Simulation summary

crystal & case & theory & remark & electron-impact ionization rate constant (Maxwellian EEDF, T$_{e}$ = 2 eV) [m³/s] & electron-impact ionization rate constant (Maxwellian EEDF, T$_{e}$ = 3 eV) [m³/s] & electron-impact ionization rate constant (Maxwellian EEDF, T$_{e}$ = 5 eV) [m³/s] & electron-impact ionization rate constant (Maxwellian EEDF, T$_{e}$ = 10 eV) [m³/s] \\
\hline
gaseous Si(CF3)2 & name: bis(trifluoromethyl)silicon & binary-encounter-Bethe (BEB) theory on G0W0 levels//ωB97X-D3(BJ) & not checked against measurements & 1e-16 & 1.1e-15 & 8.8e-15 & 6e-14 \\